First-principles data

At the r2SCAN level, NaLi(NO3)2 (R-3) shows a high-frequency relative permittivity of 2.38, a lowest optic-mode frequency ω_opt,min of 113 1/cm, a maximum zone-center phonon frequency with LO-TO splitting of 1494 1/cm and a reciprocal effective permittivity for polarons (1/ε∞ − 1/ε0) of 0.251.

At the r2SCAN level, LiBaF₃ (Pm3̄m, #221) shows a high-frequency relative permittivity of 2.52.

At the r2SCAN level, RhTeCl (C2/m) shows a high-frequency relative permittivity of 9.92.

At the r2SCAN level, Cs₃ScGe₃Cl₁₂ (R3m, #160) shows a high-frequency relative permittivity of 3.47.

At the r2SCAN level, Pb₂TmSbO₆ (R3̄, #148) shows a high-frequency relative permittivity of 5.29, a frequency of the lowest Γ-point optical mode of 48 1/cm, a maximum zone-center phonon frequency with LO-TO splitting of 751 1/cm and a mean polar phonon frequency of 55 1/cm.

According to r2SCAN, wurtz-kesterite Cu₂ZnSiSe₄ has a high-frequency relative permittivity of 8.05.

At the r2SCAN level, Mg2SnGeP4 (I-4) shows a high-frequency relative permittivity of 8.28, a frequency of the lowest Γ-point optical mode of 101 1/cm and a maximum zone-center phonon frequency with LO-TO splitting of 404 1/cm.

At the r2SCAN level, ZnBeBr7Cl (C2/c) shows a high-frequency relative permittivity of 4.11.

According to HSE06, KH₂ClF₆ (C2/m, #12) has a high-frequency relative permittivity of 1.77, a frequency of the lowest Γ-point optical mode of -34 1/cm and a maximum zone-center phonon frequency with LO-TO splitting of 3676 1/cm.

At the r2SCAN level, RbBi₂F₇ (Cmcm, #63) shows a high-frequency relative permittivity of 2.62, a frequency of the lowest Γ-point optical mode of 8 1/cm, a maximum zone-center phonon frequency with LO-TO splitting of 474 1/cm, a lowest polar phonon frequency of 58 1/cm and a zero-frequency birefringence of 2.52.

According to r2SCAN, Ag2Te3 (C2) has a high-frequency relative permittivity of 19.48.

According to r2SCAN, elpasolite Rb₂NaInF₆ has a high-frequency relative permittivity of 2.09, a frequency of the lowest Γ-point optical mode of 45 1/cm and a maximum zone-center phonon frequency with LO-TO splitting of 514 1/cm.

According to r2SCAN, GeF₂ (P2₁2₁2₁, #19) has a high-frequency relative permittivity of 2.90, a frequency of the lowest Γ-point optical mode of 18 1/cm, a maximum zone-center phonon frequency with LO-TO splitting of 581 1/cm and a lowest polar phonon frequency of 29 1/cm.

At the r2SCAN level, Na₃RhF₆ (Fm3̄m, #225) shows a high-frequency relative permittivity of 2.13.

According to r2SCAN, CsBaI₃ (P4/nmm, #129) has a high-frequency relative permittivity of 3.48.

At the r2SCAN level, CuAuSe₄ (P2₁/m, #11) shows a high-frequency relative permittivity of 16.11, a frequency of the lowest Γ-point optical mode of 59 1/cm, a maximum zone-center phonon frequency with LO-TO splitting of 244 1/cm and a reciprocal effective permittivity for polarons (1/ε∞ − 1/ε0) of 0.0057.

According to HSE06, β-K₂CO₃ (C2/c, #15) has a high-frequency relative permittivity of 2.20, a frequency of the lowest Γ-point optical mode of 65 1/cm and a maximum zone-center phonon frequency with LO-TO splitting of 1554 1/cm.

According to r2SCAN, TlCuZnS₂ (I4̄m2, #119) has a high-frequency relative permittivity of 8.41.

According to r2SCAN, Ga₂O₃ (P2₁, #4) has a high-frequency relative permittivity of 3.88, a frequency of the lowest Γ-point optical mode of 68 1/cm, a maximum zone-center phonon frequency with LO-TO splitting of 788 1/cm and a mean polar phonon frequency of 207 1/cm. Experiment gives Ga2O3 (β, C2/m) an electronic permittivity of 3.57.

According to r2SCAN, β-Li₃PO₄ (Pmn2₁, #31) has a high-frequency relative permittivity of 2.44, a lowest optic-mode frequency ω_opt,min of 164 1/cm, a maximum zone-center phonon frequency with LO-TO splitting of 1138 1/cm and a reciprocal effective permittivity for polarons (1/ε∞ − 1/ε0) of 0.222.

At the r2SCAN level, LaGaN2 (I-42d) shows a high-frequency relative permittivity of 7.48.

At the r2SCAN level, InSbSe₃ (R3m, #160) shows a high-frequency relative permittivity of 12.93, a lowest optic-mode frequency ω_opt,min of 38 1/cm, a maximum zone-center phonon frequency with LO-TO splitting of 208 1/cm, a maximum principal refractive index n_max of 3.90 and an average In BEC of 3.96 e.

At the r2SCAN level, Tl₂Pd₃Se₄ (Fmmm, #69) shows a high-frequency relative permittivity of 14.74.

According to r2SCAN, RbSbS₂ (C2/c, #15) has a high-frequency relative permittivity of 4.62, a frequency of the lowest Γ-point optical mode of 38 1/cm and a maximum zone-center phonon frequency with LO-TO splitting of 350 1/cm.